Computed values

| Compound | System | Method | Remark | Electronic adsorption energy ΔE_ads, exothermic negative [eV] |
|---|---|---|---|---|
| amorphous Ta2O5 bearing 4.7 OH per nm², with adsorbed PH3 | adsorbed as the whole molecule, 0.79 per square nanometre | ωB97M-V//r2SCAN+rVV10 | not checked against measurements; one small patch, and a learned potential made the glass; the surface is metastable, as it has a lower form | -0.57 |